{"formula": "gaseous VCl3(NHtBu)", "case": "name: (tert-butylamido)trichlorovanadium", "xc": "ωB97X-D3(BJ)", "largest angle subtended at V by Cl and N [°]": 109}